Computed values

Within r2SCAN, Be3Pt on amorphous SiO2 (remark: a learned potential made the glass) is found to have an unrelaxed W$_{ad}$ of 2.124 J/m².
Within r2SCAN, RuZr on amorphous SiO$_2$ (remark: a learned potential made the glass; the effective work function missed its lab check) is found to have an unrelaxed W$_{ad}$ of 2.064 J/m².
Ti$_3$In on amorphous SiO$_2$ was studied in r2SCAN (remark: a learned potential made the glass), where its unrelaxed W$_{ad}$ equals 1.205 J/m².
LuNb on amorphous SiO$_2$ was studied in r2SCAN (remark: a learned potential made the glass), where its unrelaxed W$_{ad}$ equals 2.486 J/m².
Within r2SCAN, AgSc on amorphous SiO$_2$ (remark: a learned potential made the glass) is found to have an unrelaxed W$_{ad}$ of 2.078 J/m².
HfPt on amorphous SiO2 was studied in r2SCAN (remark: a learned potential made the glass), where its unrelaxed W$_{ad}$ equals 1.891 J/m².
Within r2SCAN, Nb$_3$Sc on amorphous SiO$_2$ (remark: a learned potential made the glass) is found to have an unrelaxed W$_{ad}$ of 2.427 J/m².
CuZr on amorphous SiO$_2$ was studied in r2SCAN (remark: a learned potential made the glass), where its unrelaxed W$_{ad}$ equals 1.898 J/m².
Within r2SCAN, Fe3Be on amorphous SiO2 (remark: a learned potential made the glass) is found to have an unrelaxed W$_{ad}$ of 1.524 J/m².
Ta$_3$W on amorphous SiO$_2$ was studied in r2SCAN (remark: a learned potential made the glass), where its unrelaxed W$_{ad}$ equals 2.547 J/m².
Mo$_3$Co on amorphous SiO$_2$ was studied in r2SCAN (remark: a learned potential made the glass), where its unrelaxed W$_{ad}$ equals 1.648 J/m².
NbV on amorphous SiO2 was studied in r2SCAN (remark: a learned potential made the glass), where its unrelaxed W$_{ad}$ equals 2.086 J/m².
Within r2SCAN, Mo$_3$Re on amorphous SiO$_2$ (remark: a learned potential made the glass) is found to have an unrelaxed W$_{ad}$ of 1.928 J/m².
Within r2SCAN, Re$_3$Ta on amorphous SiO$_2$ (remark: a learned potential made the glass) is found to have an unrelaxed W$_{ad}$ of 1.894 J/m².
MoRu on amorphous SiO$_2$ was studied in r2SCAN (remark: a learned potential made the glass), where its unrelaxed W$_{ad}$ equals 1.322 J/m².
Within r2SCAN, Ru$_3$Zr on amorphous SiO$_2$ (remark: a learned potential made the glass) is found to have an unrelaxed W$_{ad}$ of 1.596 J/m².
V$_3$Sr on amorphous SiO$_2$ was studied in r2SCAN (remark: a learned potential made the glass; the effective work function missed its lab check), where its unrelaxed W$_{ad}$ equals 2.118 J/m².
Within r2SCAN, W$_3$Tc on amorphous SiO$_2$ (remark: a learned potential made the glass) is found to have an unrelaxed W$_{ad}$ of 1.623 J/m².
Within r2SCAN, Ta$_3$Nb on amorphous SiO$_2$ (remark: a learned potential made the glass; the effective work function missed its lab check) is found to have an unrelaxed W$_{ad}$ of 2.457 J/m².
Within r2SCAN, CaTi on amorphous SiO2 (remark: a learned potential made the glass; the effective work function missed its lab check) is found to have an unrelaxed W$_{ad}$ of 2.229 J/m².
Fe$_3$Ir on amorphous SiO$_2$ was studied in r2SCAN (remark: a learned potential made the glass), where its unrelaxed W$_{ad}$ equals 1.409 J/m².
Hf$_3$Ni on amorphous SiO$_2$ was studied in r2SCAN (remark: a learned potential made the glass; the effective work function missed its lab check), where its unrelaxed W$_{ad}$ equals 2.741 J/m².
Within r2SCAN, Zr$_3$Ta on amorphous SiO$_2$ (remark: a learned potential made the glass; the effective work function missed its lab check) is found to have an unrelaxed W$_{ad}$ of 2.461 J/m².
Within r2SCAN, CaTa on amorphous SiO$_2$ (remark: a learned potential made the glass; the effective work function missed its lab check) is found to have an unrelaxed W$_{ad}$ of 2.450 J/m².